A neutral cobalt monovacancy (VCo) in Sc4RuCo (space group I422) (vs. pure elements, 24 atoms/cell) was studied in r2SCAN+rVV10, where its E_form equals 1.17 eV.
A neutral W-on-Ir antisite in Nb6WIr (space group Amm2) (32-atom cell, from the pure elements) was studied in GGA-PBEsol (remark: doubtful), where its E_form equals 1.43 eV.
Within DFT-LDA, a neutral antimony antisite on the indium site (SbIn) (next to 3 P and 1 Sb) in In5P2As2Sb (space group Cm) (vs. pure elements, 30 atoms/cell) (remark: doubtful: it includes the strain energy of another functional's geometry) is found to have an E_form of 1.67 eV.
A neutral platinum antisite on the nickel site (PtNi) (site 1 of 4) in Fe6CoPtNi4 (space group Cm) (vs. pure elements, 36 atoms/cell) was studied in GGA-PBEsol, where its E_form equals -0.27 eV.
Within PET-OMat-S (machine-learned potential), a neutral antimony monovacancy (VSb) in La10In3Sb3 (space group P-62m) (vs. pure elements, 32 atoms/cell) is found to have an E_form of 3.50 eV.
Within optB86b-vdW, neutral hydrogen at an interstitial site (H(i)) in WMo3S6Te2 (space group Pm) (vs. pure elements, 24 atoms/cell) (remark: doubtful: it includes the strain energy of another functional's geometry) is found to have an E_form of 1.17 eV.
Within MACE-MPA-0 (machine-learned potential), a neutral Y vacancy in YZr2Ni9 (space group P4/mmm) (48-atom cell, from the pure elements) is found to have an E_form of 2.93 eV.
Within MACE-MPA-0+D3(BJ) (machine-learned potential), a neutral aluminum monovacancy (VAl) (site 3 of 3) in Ga5Al3As4Sb4 (space group Cm) (vs. pure elements, 32 atoms/cell) is found to have an E_form of 2.18 eV.
Within r²SCAN, a neutral indium antisite on the tin site (InSn) in Sr2InSn (space group Fm-3m) (vs. pure elements, 32 atoms/cell) is found to have an E_form of 0.20 eV.
A neutral tungsten monovacancy (VW) (site 2 of 3) in Ti2W3C2N3 (space group P3m1) (vs. pure elements, 40 atoms/cell) was studied in GGA-PBEsol, where its E_form equals 4.20 eV.
Within r2SCAN+SOC, a neutral aluminum monovacancy (VAl) in Nb8Al (space group Fmmm) (Al-rich case, periodic cell with 36 atoms) (remark: doubtful: it includes the strain energy of another functional's geometry) is found to have an E_form of 3.67 eV.
A neutral Al vacancy (site 4 of 4) in InGaAl4Sb6 (space group P1) (24-atom cell, from the pure elements) was studied in HSE (remark: doubtful: it includes the strain energy of another functional's geometry), where its E_form equals 3.24 eV.
Within GGA-PBEsol, a neutral arsenic monovacancy (VAs) (next to 4 Al) in InAl5As6 (space group C2) (vs. pure elements, 48 atoms/cell) is found to have an E_form of 3.93 eV.
Within HSE, a neutral indium antisite on the aluminum site (InAl) in In5Al2As7 (space group I-4m2) (vs. pure elements, 28 atoms/cell) (remark: doubtful: it includes the strain energy of another functional's geometry) is found to have an E_form of 0.46 eV.
A neutral native sulfur interstitial (S(i)) in In2Ga2SSe3 (space group P3m1) (vs. pure elements, 48 atoms/cell) was studied in r2SCAN+rVV10, where its E_form equals 1.30 eV.
A neutral oxygen monovacancy (VO) (3-fold site) in CaIn2TiO6 (space group R3) (vs. pure elements, 40 atoms/cell) was studied in HSE (remark: doubtful: it includes the strain energy of another functional's geometry), where its E_form equals 4.51 eV.
Within r²SCAN, a neutral Ga-on-Ag antisite in Ag2Ga3Al6 (space group R-3m) (44-atom cell, from the pure elements) is found to have an E_form of 0.31 eV.
A neutral calcium monovacancy (VCa) (10-fold site) in anti-K2NiF4-type Ca4Bi2O (vs. pure elements, 35 atoms/cell) was studied in GGA-PBEsol, where its E_form equals 3.53 eV.
A neutral aluminum monovacancy (VAl) in Ti3MoAl2 (space group P-3m1) (vs. pure elements, 54 atoms/cell) was studied in r2SCAN+SOC, where its E_form equals 2.91 eV.
A neutral zinc antisite on the tungsten site (ZnW) in HfWZn4 (space group F-43m) (vs. pure elements, 24 atoms/cell) was studied in PET-MAD-S 1.6 (machine-learned potential), where its E_form equals -0.69 eV.
A neutral selenium monovacancy (VSe) (site 3 of 5) in HfSn3S3Se5 (space group P3m1) (vs. pure elements, 36 atoms/cell) was studied in HSE06+D3(BJ) (remark: doubtful: it includes the strain energy of another functional's geometry), where its E_form equals 1.65 eV.
A neutral aluminum antisite on the arsenic site (AlAs) (next to 4 In) in In4AlAs4Sb (space group I-4m2) (vs. pure elements, 30 atoms/cell) was studied in r²SCAN, where its E_form equals 2.60 eV.
A neutral niobium monovacancy (VNb) in NbAuAl (space group P-6m2) (vs. pure elements, 36 atoms/cell) was studied in HSE (remark: doubtful: it includes the strain energy of another functional's geometry), where its E_form equals 1.11 eV.
A neutral lanthanum monovacancy (VLa) in LaOH (space group R-3m) (vs. pure elements, 24 atoms/cell) was studied in r2SCAN+D3(BJ), where its E_form equals 12.00 eV.
A neutral Fe vacancy (13-fold site) in rhombohedral Y2Fe17 (space group R-3m) (38-atom cell, Y-rich) was studied in r²SCAN, where its E_form equals 2.43 eV.
Within r²SCAN, a neutral Co-on-Ru antisite (next to 3 Co and 9 Ru) in Ru3Co (space group P-6m2) (36-atom cell, Co-rich) is found to have an E_form of 0.47 eV.
A neutral Si-on-Mg antisite in MgNiSi3 (space group I4mm) (25-atom cell, from the pure elements) was studied in GGA-PBEsol, where its E_form equals 1.35 eV.
Within GGA-PBEsol, a neutral N interstitial in K3ZrNb2O9 (space group P-3m1) (30-atom cell, from the pure elements) is found to have an E_form of 1.26 eV.
Within WC, a neutral vanadium monovacancy (v(V)) (next to 6 Ga and 6 V) in V5Ga3 (space group I-4m2) (V-rich case, periodic cell with 32 atoms) (remark: doubtful: it includes the strain energy of another functional's geometry) is found to have an E_form of 1.68 eV.
A neutral calcium antisite on the magnesium site (CaMg) (12-fold site) in CaMg6Cu6 (space group P6/mmm) (vs. pure elements, 39 atoms/cell) was studied in GGA-PBEsol, where its E_form equals 1.19 eV.
Within r²SCAN, a neutral Pd vacancy in Sr2PdAg (space group P21/m) (32-atom cell, from the pure elements) is found to have an E_form of 1.37 eV.
Within PET-MAD-S 1.6 (machine-learned potential), a neutral zinc monovacancy (VZn) (site 2 of 4) in Zn7S6Se (space group Imm2) (vs. pure elements, 28 atoms/cell) is found to have an E_form of 4.75 eV.